formula & case & functional & remark & harmonic vibrational wavenumber ν̃ [cm^-1] \\
\hline
Q³ α-cristobalite SiO$_{2}$(101) surface (4.9 SiOH nm⁻²) & band of the antisymmetric W-F stretch of F bonded to W (the lower in wavenumber of 2 such; one mode per cell) at the reacting site after the step O-SiMe3* + WF6 → O-WF5* + SiMe3F (earlier: SiMe3(NMe2) binds at O-H and loses NMe2 as HNMe2), slab model with a cell area of 1.6 nm² & DFT-PBEsol & such values missed their lab check in r2SCAN+rVV10; the product may have lower forms & 605 \\